Simulation summary

CoCu (P2/m) was studied in GGA-PBEsol, where its density of states within about 0.2 eV of the Fermi level equals 0.927 states/eV per atom, its spin polarisation near the Fermi level equals -64.69 % and its largest spin moment on one atom equals 1.705 μB.
Sb substituting for Cd (Sb_{Cd}) in trigonal CdZn2S3 (P3m1) (site fraction 1/4) was studied in GGA-PBEsol, where its substitution energy equals 2.7 eV.